At the HISS level, intermetallic FeIr₇ [Fm3̄m] (remark: not the ground state) shows an average volume per atom of 14 Å3/atom.
At the PET-OMAD-S (machine-learned potential) level, tungsten digermanide [I4/mmm] (+1.5% [100] uniaxial strain, lateral dimensions fixed) shows a lowest ω_opt(Γ) (< 0 if imaginary) of 159.4 1/cm.
At the OFR2 level, ZnGePAs [R3m] (under 4 GPa) shows a N(E) within ~0.2 eV of E_F of 0.057 states/eV per atom.
At the HSE level, B₂Al₄P₅As [P3m1] shows an average volume per atom of 18 Å3/atom.
At the LDA level, Rb3YBr6 [R-3] shows a lowest ω_opt(Γ) (< 0 if imaginary) of 37.97 1/cm.
According to r2SCAN+D3(BJ), Zr₃S₃SeTe₂ [Cm] (-3% isotropic strain within the (001) plane) has a unit-cell parameter a of 6.199 Å, a b of 10.73 Å, a lattice parameter c of 7.027 Å, a ρ_calc of 5.163 g cm⁻³, an average nearest-neighbor distance of 2.624 Å and a shortest Zr–neighbor distance in the first coordination shell of 2.520 Å.
According to LDA, CsPbSb [R3m] has a lowest ω_opt(Γ) (< 0 if imaginary) of 55.23 1/cm.
At the PET-OMat-S (machine-learned potential) level, Hf3Zn2Ga [P-3m1] shows a bulk modulus K of 111 GPa.